DFT results

formula, case, method, remark, result
amorphous In-Ga-Zn-O (In:Ga:Zn = 3:2:1), "O atom (bonded to 1 In and 2 Ga; 2.87 Å from the defect) at an O vacancy (charge 0; the missing O was bonded to 1 In and 2 Ga; nearest metals Ga at 1.5 Å, In at 1.9 Å, Ga at 2.2 Å, Ga at 3.4 Å and Ga at 3.5 Å)", LAK on r2SCAN geometries, such values missed their lab check; a learned potential made the glass, oxygen-17 quadrupolar coupling C_Q 5.33 MHz
amorphous indium-gallium oxide (2:1 In:Ga), "O atom (bonded to 1 In and 2 Ga; 3.27 Å from the defect) at interstitial H (charge -1; as a hydroxyl; nearest metals In at 2.5 Å, Ga at 2.7 Å, In at 2.8 Å, In at 2.8 Å and Ga at 2.9 Å)", r²SCAN, "such values missed their lab check; a learned potential made the glass; it may ionize in a larger cell; metals trap two of the electrons, and in HSE06 such forms are almost never as stable as charge +1; includes a lasting rearrangement of the glass", oxygen-17 quadrupolar coupling C_Q 5.44 MHz; quadrupole asymmetry parameter η 0.66
amorphous In-Ga-Zn-O (In:Ga:Zn = 1:4:1), "O atom (bonded to 3 In; 2.89 Å from the defect) at interstitial H (charge -1; as H on metal; nearest metals Ga at 1.7 Å, Zn at 1.9 Å, Zn at 2.6 Å, Ga at 3.1 Å and Ga at 3.3 Å)", HSE06 on r2SCAN geometries, such values missed their lab check; a learned potential made the glass; usually not the lowest form at this charge, oxygen-17 quadrupolar coupling C_Q 4.19 MHz
amorphous In-Ga-Zn oxide (In:Ga:Zn = 2:3:1), "O atom (bonded to 2 In and 1 Ga; 2.76 Å from the defect) at an O vacancy holding one H (charge +1; as H on metal; the missing O was bonded to 2 In and 2 Ga; nearest metals In at 2.1 Å, Ga at 2.2 Å, Ga at 2.4 Å, In at 2.5 Å and Zn at 2.9 Å)", LAK on r2SCAN geometries, such values missed their lab check; a learned potential made the glass, oxygen-17 quadrupolar coupling C_Q 4.64 MHz
amorphous indium-gallium oxide (1:5 In:Ga), "O atom (bonded to 3 Ga; 2.74 Å from the defect) at interstitial H (charge -1; as a hydroxyl; nearest metals Ga at 2.2 Å, In at 2.6 Å, Ga at 2.8 Å, Ga at 2.8 Å and Ga at 3.1 Å)", HSE06 on r2SCAN geometries, "such values missed their lab check; a learned potential made the glass; metals trap two of the electrons, and in HSE06 such forms are almost never as stable as charge +1; includes a lasting rearrangement of the glass", oxygen-17 quadrupolar coupling C_Q 5.74 MHz
amorphous Ga-Zn oxide (Ga:Zn = 2:1), "O atom (bonded to 2 Ga and 1 Zn at 1.82 to 1.98 Å), defect-free, quenched sample 4", r2SCAN with semicore states, such values missed their lab check; a learned potential made the glass, oxygen-17 quadrupolar coupling C_Q 6.18 MHz
amorphous gallium-zinc oxide (5:1 Ga:Zn), "O atom (bonded to 3 Ga; to 2 Ga without the defect; 2.51 Å from the defect) at an O vacancy (charge 0; the missing O was bonded to 3 Ga and 1 Zn; nearest metals Ga at 1.6 Å, Ga at 1.8 Å, Ga at 2.1 Å, Zn at 2.7 Å and Ga at 3.5 Å)", HSE06 on r2SCAN geometries, such values missed their lab check; a learned potential made the glass, oxygen-17 quadrupolar coupling C_Q -4.71 MHz
amorphous In-Ga-Zn-O (In:Ga:Zn = 3:1:1), "O atom (bonded to 3 In and 1 Zn; 3.87 Å from the defect) at an O vacancy (charge 0; the missing O was bonded to 2 In and 2 Zn; nearest metals In at 1.6 Å, In at 1.8 Å, Zn at 2.3 Å, Zn at 2.5 Å and Zn at 3.2 Å)", HSE06 on r2SCAN geometries, such values missed their lab check; a learned potential made the glass; includes a lasting rearrangement of the glass, oxygen-17 quadrupolar coupling C_Q 1.94 MHz
amorphous Ga-Zn oxide (Ga:Zn = 1:1), "O atom (bonded to 1 Ga and 3 Zn; 3.08 Å from the defect) at interstitial H (charge -1; as a hydroxyl; nearest metals Ga at 2.3 Å, Zn at 2.4 Å, Zn at 2.6 Å, Zn at 2.7 Å and Zn at 2.9 Å)", r²SCAN, "such values missed their lab check; a learned potential made the glass; metals trap two of the electrons; the sign means little, as η is near 1", oxygen-17 quadrupolar coupling C_Q -1.69 MHz; quadrupole asymmetry parameter η 0.97
a-Ga₂O₃, "O atom (bonded to 3 Ga; 3.33 Å from the defect) at interstitial H (charge -1; as a hydroxyl; nearest metals Ga at 2.4 Å, Ga at 2.5 Å, Ga at 2.6 Å, Ga at 2.6 Å and Ga at 2.9 Å)", HSE06 on r2SCAN geometries, such values missed their lab check; a learned potential made the glass; metals trap two of the electrons; includes a lasting rearrangement of the glass, oxygen-17 quadrupolar coupling C_Q 6.97 MHz
amorphous InGaZnO₄ generated with a cooling rate of 270 K/ps, "O atom (bonded to 1 In, 1 Ga and 1 Zn; 3.78 Å from the defect) at an O vacancy (charge +2; the missing O was bonded to 1 In and 2 Ga; nearest metals Ga at 2.0 Å, In at 2.1 Å, In at 2.8 Å, Ga at 3.0 Å and Ga at 3.1 Å)", LAK on r2SCAN geometries, such values missed their lab check; a learned potential made the glass, oxygen-17 quadrupolar coupling C_Q 5.34 MHz
amorphous indium-zinc oxide (2:1 In:Zn), "O atom (bonded to 4 In; 3.54 Å from the defect) at an O vacancy (charge 0; the missing O was bonded to 4 In; nearest metals In at 1.7 Å, In at 2.4 Å, In at 2.5 Å, In at 2.8 Å and Zn at 3.7 Å)", LAK on r2SCAN geometries, such values missed their lab check; a learned potential made the glass; includes a lasting rearrangement of the glass, oxygen-17 quadrupolar coupling C_Q -2.35 MHz
amorphous In-Ga-Zn-O (In:Ga:Zn = 1:3:6), "O atom (bonded to 2 In and 2 Zn; 3.59 Å from the defect) at interstitial H (charge -1; as H on metal; nearest metals Zn at 1.6 Å, In at 2.2 Å, Zn at 2.6 Å, Ga at 2.7 Å and Ga at 3.1 Å)", HSE06 on r2SCAN geometries, such values missed their lab check; a learned potential made the glass; usually not the lowest form at this charge; includes a lasting rearrangement of the glass, oxygen-17 quadrupolar coupling C_Q -3.49 MHz
amorphous gallium-zinc oxide (1:2 Ga:Zn), "O atom (bonded to 1 Ga and 2 Zn; 3.58 Å from the defect) at an O vacancy holding two H (charge +2; as one H on metal and a hydroxyl; the missing O was bonded to 4 Zn; nearest metals Zn at 1.8 Å, Zn at 1.9 Å, Zn at 2.1 Å, Zn at 2.4 Å and Zn at 3.4 Å)", r²SCAN, such values missed their lab check; a learned potential made the glass, oxygen-17 quadrupolar coupling C_Q 3.89 MHz; quadrupole asymmetry parameter η 0.78
amorphous In-Ga-Zn-O (In:Ga:Zn = 10:1:1), "O atom (bonded to 3 In at 2.04 to 2.12 Å), melt-quench model no. 5, without defects", r2SCAN with semicore states, "such values missed their lab check; a learned potential made the glass; the sign means little, as η is near 1", oxygen-17 quadrupolar coupling C_Q 3.35 MHz
amorphous indium-gallium oxide (1:2 In:Ga), "O atom (bonded to 3 Ga at 1.81 to 2.10 Å), melt-quench model no. 7, without defects", r2SCAN with semicore states, such values missed their lab check; a learned potential made the glass, oxygen-17 quadrupolar coupling C_Q 5.61 MHz